When InGa2Sb3 (P3m1, no. 156) is calculated with DFT (LDA), the bulk modulus K is 52 GPa. When Co3NiGeSi3 (R3, no. 146) is calculated with MACE-MPA-0 (machine-learned potential), the bulk modulus K is 218 GPa. When NiFe5Pt2 (Cmmm, no. 65) is calculated with MACE-MPA-0 (machine-learned potential), the bulk modulus K is 179 GPa. When MgCdAlGa3Se8 (R3m, no. 160) is calculated with MACE-MPA-0 (machine-learned potential), the bulk modulus K is 60 GPa.